HSE06 gives Au₂AgCsSe₂ in C2/m, #12 (biaxial ε∥ = +1.6%, (001) plane) a longest distance from Ag to its first shell of neighbours of 2.524 Å and a strain normal to the (001) plane of -2.847 %.